Simulation summary

Crystal, System, Method, Remark, O 1s core-level shift (CLS) from the mean O binding energy in the pristine film [eV]
InGaZnO4 (amorphous), "O atom (neighbours Ga at 1.89 Å (which has 4 O), Zn at 2.05 Å (3 O), In at 2.18 Å (6 O), Zn at 2.23 Å (4 O); 3.64 Å from the defect) at an O vacancy holding one H (charge +1; as H on metal; the missing O was bonded to 2 Ga and 1 Zn; nearest metals Ga at 1.8 Å, Zn at 2.0 Å, Ga at 2.8 Å, Zn at 3.2 Å and In at 3.3 Å)", LAK ΔSCF on r2SCAN geometries, "not checked against measurements; a learned potential made the glass; without the cell's charged background, about 0.2 eV higher per unit of positive charge", 0.35